{"formula": "silver (100) surface, bare before adsorption, with 9.0 × 10¹⁴ O atoms/cm² adsorbed", "case": "reaction 1/2 O2(g) → O(surface), A = 1.33 nm² per surface cell", "xc": "rev-vdW-DF2//r2SCAN+rVV10", "remark": "r2SCAN+rVV10 missed its lab check; a rebuilt layer, which a real surface needn't reach", "mean reaction energy between zero coverage and this coverage [eV]": -0.59, "ΔEr averaged over the coverage interval starting at 6.0 nm⁻² and ending at this coverage [eV]": -0.46}
{"formula": "GaN(0001), with NH2 on three in four of the top Ga atoms and NH3 on the rest, after replacing 5.7 NH2 per nm² by Cl", "case": "reaction NH2(surface) + 1/2 Cl2(g) → Cl(surface) + 1/2 N2(g) + H2(g), 1.05 nm² cell", "xc": "r2SCAN+rVV10", "remark": "not checked against measurements; the polar slab has an unscreened field", "mean reaction energy between zero coverage and this coverage [eV]": -0.96}
{"formula": "palladium (111) surface, bare before adsorption, with 7.6 × 10¹⁴ Br atoms/cm² adsorbed", "case": "reaction HBr(g) → Br(surface) + 1/2 H2(g), A = 0.79 nm² per surface cell", "xc": "RPBE//r2SCAN+rVV10", "remark": "r2SCAN+rVV10 missed its lab check; a rebuilt layer, which a real surface needn't reach; its electronic state is in doubt; r2SCAN+rVV10's magnetism here may be an artefact", "mean reaction energy between zero coverage and this coverage [eV]": -0.31}
{"formula": "initially bare Ru(10-10), after adsorbing 17.4 Cl per nm²", "case": "reaction HCl(g) → Cl(surface) + 1/2 H2(g), 0.92 nm² cell", "xc": "RPBE//r2SCAN+rVV10", "remark": "r2SCAN+rVV10 missed its lab check; a rebuilt layer, which a real surface needn't reach; its electronic state is in doubt; r2SCAN+rVV10's magnetism here may be an artefact", "mean reaction energy between zero coverage and this coverage [eV]": -0.08}
{"formula": "initially bare Ir(100), after adsorbing 13.6 S per nm²", "case": "reaction S(g) → S(surface), 1.18 nm² cell", "xc": "rev-vdW-DF2//r2SCAN+rVV10", "remark": "r2SCAN+rVV10 missed its lab check; a rebuilt layer, which a real surface needn't reach", "mean reaction energy between zero coverage and this coverage [eV]": -4.38}
{"formula": "initially bare 4H-SiC(11-20), after adsorbing 3.7 I per nm²", "case": "reaction 1/2 I2(g) → I(surface), 1.07 nm² cell", "xc": "r2SCAN+rVV10", "remark": "this method missed its lab check on metals", "mean reaction energy between zero coverage and this coverage [eV]": -1.57, "ΔEr averaged over the coverage interval starting at 1.9 nm⁻² and ending at this coverage [eV]": -1.57}
{"formula": "rearranged form of amorphous SiO2 with free OH, after adsorbing 0.7 HF per nm²", "case": "reaction HF(g) → HF(surface, split or whole), 1.45 nm² cell", "xc": "r2SCAN+rVV10", "remark": "not checked against measurements; a rebuilt layer, which a real surface needn't reach; its edge-sharing tetrahedra may be unusually reactive; one patch of a glass that a learned potential made", "mean reaction energy between zero coverage and this coverage [eV]": -2.64}
{"formula": "InP(110) surface carrying 2.0 adsorbed oxygen atoms per nm², with no adsorbates beforehand", "case": "reaction O(g) → O(surface), A = 1.47 nm² per surface cell", "xc": "r2SCAN+rVV10", "remark": "this method missed its lab check on metals; a rebuilt layer, which a real surface needn't reach", "mean reaction energy between zero coverage and this coverage [eV]": -5.70}
{"formula": "hydroxylated MgO(111) surface (13.1 bridging OH per nm²) after substitution of 9.8 OH per nm² with Br", "case": "reaction OH(surface) + HBr(g) → Br(surface) + H2O(g), A = 0.92 nm² per surface cell", "xc": "RPBE//r2SCAN+rVV10", "remark": "not checked against measurements; a rebuilt layer, which a real surface needn't reach", "mean reaction energy between zero coverage and this coverage [eV]": 0.19, "ΔEr averaged over the coverage interval starting at 6.6 nm⁻² and ending at this coverage [eV]": 0.17}
{"formula": "β-Si₃N₄(101̄0) terminated by 4.5 NH₂ and 4.5 NH per nm², after substitution of 3.0 NH₂ per nm² by Cl", "case": "reaction NH2(surface) + 1/2 Cl2(g) → Cl(surface) + 1/2 N2(g) + H2(g), A = 1.32 nm² per surface cell", "xc": "RPBE//r2SCAN+rVV10", "remark": "not checked against measurements", "mean reaction energy between zero coverage and this coverage [eV]": -0.34}
{"formula": "HfN(100) surface carrying 14.7 adsorbed fluorine atoms per nm², with no adsorbates beforehand", "case": "reaction 1/2 F2(g) → F(surface), A = 0.81 nm² per surface cell", "xc": "rev-vdW-DF2//r2SCAN+rVV10", "remark": "not checked against measurements; a rebuilt layer, which a real surface needn't reach; r2SCAN+rVV10's magnetism here may be an artefact", "mean reaction energy between zero coverage and this coverage [eV]": -4.64, "ΔEr averaged over the coverage interval starting at 9.8 nm⁻² and ending at this coverage [eV]": -4.15}
{"formula": "initially bare α-MoO3(010), after replacing 5.4 O per nm² by 2 Cl each", "case": "reaction O(surface) + Cl2(g) → 2 Cl(surface) + 1/2 O2(g), 1.29 nm² cell", "xc": "rev-vdW-DF2//r2SCAN+rVV10", "remark": "not checked against measurements; a rebuilt layer, which a real surface needn't reach; the slab may be too thin", "mean reaction energy between zero coverage and this coverage [eV]": 0.50}
{"formula": "initially bare α-Al2O3(0001), after replacing 7.3 O per nm² by S", "case": "reaction O(surface) + H2S(g) → S(surface) + H2O(g), A = 1.37 nm² per surface cell", "xc": "(RPA+rSE)@PBEsol//r2SCAN+rVV10", "remark": "not checked against measurements; a rebuilt layer, which a real surface needn't reach", "mean reaction energy between zero coverage and this coverage [eV]": 0.84}
{"formula": "TiN(100) surface carrying 11.2 adsorbed iodine atoms per nm², with no adsorbates beforehand", "case": "reaction 1/2 I2(g) → I(surface), A = 0.71 nm² per surface cell", "xc": "RPBE//r2SCAN+rVV10", "remark": "not checked against measurements; a rebuilt layer, which a real surface needn't reach", "mean reaction energy between zero coverage and this coverage [eV]": -0.42, "ΔEr averaged over the coverage interval starting at 8.4 nm⁻² and ending at this coverage [eV]": 0.04}